According to vdW-DF-C09, Pt2Ag5Au5 in Pmmm, #47 ([010] axis strained uniaxially by -2%) has a DOS near EF (about ±0.4 eV) of 0.380 states/eV per atom.
According to GGA-PBEsol, Mg3Al2O6 in R3m has a Hill shear modulus of 54.27 GPa, an isotropic Young's modulus in the Voigt–Reuss–Hill (VRH) scheme of 146.1 GPa, a second-order elastic constant C11 of 237.3 GPa, a second-order elastic constant C12 of 147.6 GPa and a second-order elastic constant C13 of 94.84 GPa.
According to HSE, Zn2CrAl3O8 in R-3m has a magnetic moment per atom of 0.2 Bohr magnetons per atom.
At the LDA level, NbIrPb in F-43m, #216 shows a volume per atom of 20 Å3/atom.
According to GGA-PBEsol, Sr3SiH2 in Cmcm, #63 has a computed electronic band gap of 0.3 eV.
At the mBEEF level, In2Al2PAs3 in Cmm2, #35 shows a computed electronic band gap of 1.4 eV.
According to r²SCAN, BaPbHf2O6 in Pmm2 (+2.25% shear strain between [001] and [010]) (remark: doubtful) has an orientationally averaged effective hole mass (harmonic average) of 1.609 m_0.
According to r²SCAN, Ga2AlPSe3 in Cm, #8 has a CBM effective mass of 0.16 m_0.
At the GGA-PBEsol level, V4CrCo3 in P4/mmm, #123 ((001)-plane biaxial strain: +2%, cell clamped out of plane) shows a magnetic moment per atom of 0.6 Bohr magnetons per atom.
At the GGA-PBEsol level, PtAuO2 in P2/m shows a volume per atom of 14 Å3/atom.
At the LDA level, RhNi7 in Fm-3m, #225 shows a magnetic moment per atom of 0.6 Bohr magnetons per atom.
At the GGA-PBEsol level, Fe4CoPdAu2 in I4/mmm, #139 shows a magnetic moment per atom of 1.6 Bohr magnetons per atom.
At the PET-MAD-S 1.6 (machine-learned potential) level, In4AlP4Sb in Imm2, #44 (biaxial ε∥ = -3%, (001) plane) shows a total energy per atom referenced to zero strain of 12.76 meV/atom and a ⟨σ∥⟩ (tension positive) of -2.669 GPa.
According to GGA-PBEsol, Ni3Co in P6_3/mmc, #194 ((0001)-plane biaxial strain: +2.4%, cell clamped out of plane) has a DOS near EF (about ±0.2 eV) of 1.623 states/eV per atom, a degree of spin polarisation around EF of -80.31 %, a highest spin moment of any atom of 1.775 μB, a total energy per atom referenced to zero strain of 18.80 meV/atom and a ⟨σ∥⟩ (tension positive) of 11.21 GPa. Experiment gives unstrained Ni3Co (Fm-3m) an ordered moment of 1.9 μB (for Co, neutron diffraction).
At the PET-OMat-S (machine-learned potential) level, Fe5PtZnNi3 in P4mm, #99 (remark: without LO-TO splitting) shows a top zone-centre optical mode of 270 cm^-1.
According to BEEF-vdW, In3Ga4P3Sb4 in R3m (+0.75% uniaxial strain along [0001]) has a volume per atom of 29 Å3/atom.